Calculations on an O vacancy with added N near the interface of amorphous Al2O3 on amorphous InGa3Zn2O8 (0.8 Å into the amorphous InGa3Zn2O8 from interface 2) with HISS (remark: one site in one model; a lower structure may be missing; the passivant doesn't stay bonded at the defect; includes a wider rearrangement of the stack; an unsure charge correction; not checked against measurements) yield a binding energy (positive if bound) relative to a free N atom (Fermi level at the VBM of amorphous InGa3Zn2O8) of 9.12 eV and a binding energy (positive if bound) relative to a free N atom (Fermi level at mid-gap of amorphous InGa3Zn2O8) of 3.40 eV.

Calculations on O-deficient site (V_O) with added N close to the a-HfO₂/a-In₂O₃ interface (6.5 Å into the amorphous In2O3 from interface 1) with HISS (remark: one site in one model; a lower structure may be missing; the defect moves or rebonds away from this site; includes a wider rearrangement of the stack; an unsure charge correction; its depth differs with its charge; not checked against measurements) yield a binding energy (positive if bound) relative to a free N atom (Fermi level at the VBM of amorphous In2O3) of 13.72 eV, a binding energy (positive if bound) relative to a free N atom (Fermi level at mid-gap of amorphous In2O3) of 9.27 eV and a binding energy (positive if bound) relative to a free N atom (Fermi level at the CBM of amorphous In2O3) of 4.83 eV.

Calculations on the oxygen vacancy with an added nitrogen atom near the interface of amorphous HfO₂ deposited on monolayer WS₂ (1.1 Å into the amorphous HfO2 from interface 1) with HSE06+D3(BJ) (remark: one site in one model; the defect moves or rebonds away from this site; a lower structure may be missing; not checked against measurements) yield a binding energy (positive if bound) relative to a free N atom (charge +2 before and after) of 1.63 eV, a binding energy (positive if bound) relative to a free N atom (Fermi level at the VBM of monolayer WS2) of 2.07 eV, a binding energy (positive if bound) relative to a free N atom (Fermi level at mid-gap of monolayer WS2) of 2.51 eV and a binding energy (positive if bound) relative to a free N atom (Fermi level at the CBM of monolayer WS2) of 4.38 eV.

With hybrid DFT (HSE06), we obtain for a vacancy on an O site with N incorporated, near the interface of SiO₂ on Si(001) (structure model 3) (5.6 Å into the amorphous SiO2 from interface 1) (remark: one site in one model; not checked against measurements) a binding energy (positive if bound) relative to a free N atom (charge 0 before and after) of 5.53 eV, a binding energy (positive if bound) relative to a free N atom (Fermi level at the VBM of Si) of 5.73 eV, a binding energy (positive if bound) relative to a free N atom (Fermi level at mid-gap of Si) of 6.29 eV and a binding energy (positive if bound) relative to a free N atom (Fermi level at the CBM of Si) of 6.85 eV.

With HISS, we obtain for O-deficient site (V_O) with added N close to the a-SiO₂/a-InGaZnO₄ interface (5.6 Å into the amorphous SiO2 from interface 1) (remark: one site in one model; not checked against measurements) a binding energy (positive if bound) relative to a free N atom (charge +1 before and after) of 2.02 eV and a binding energy (positive if bound) relative to a free N atom (charge 0 before and after) of 5.18 eV.

Calculations on an O vacancy with added N near the interface of amorphous Al2O3 on amorphous InGaZnO4 (6.6 Å into the amorphous InGaZnO4 from interface 2) with hybrid DFT (HSE06) (remark: one site in one model; a lower structure may be missing; includes a wider rearrangement of the stack; an unsure charge correction; its depth differs with its charge; not checked against measurements) yield a binding energy (positive if bound) relative to a free N atom (charge +2 before and after) of 1.82 eV.

With DFT (r2SCAN), we obtain for an O vacancy with added N near the interface of amorphous Al2O3 on ZnO(11-20) (0.5 Å into the amorphous Al2O3 from interface 1) (remark: one site in one model; not checked against measurements) a binding energy (positive if bound) relative to a free N atom (charge 0 before and after) of 5.94 eV.

Calculations on an O vacancy with added N near the interface of amorphous HfO2 on amorphous InGa3Zn2O8 (1.4 Å into the amorphous InGa3Zn2O8 from interface 1) with DFT (r2SCAN) (remark: one site in one model; includes a wider rearrangement of the stack; not checked against measurements) yield a binding energy (positive if bound) relative to a free N atom (charge +1 before and after) of 3.97 eV and a binding energy (positive if bound) relative to a free N atom (charge 0 before and after) of 3.05 eV.